First-principles data

With DD-r²SCAN, we obtain for the F-Ti pair (F_{O}–Ti_{Hf}) in monoclinic HfO2 (3-fold Hf-coordinated O site, mean distance 2.08 Å, total magnetic moment 0 μB for q = +1 and 1 μB for q = 0, metastable configuration for q = 0) (remark: the host also self-traps holes; such barriers missed their lab check, and real ones can be far lower) a classical capture barrier from the configuration-coordinate curves (hole capture at charge 0) of 1.77 eV and a Marcus capture barrier (hole capture at charge 0) of 1.39 eV.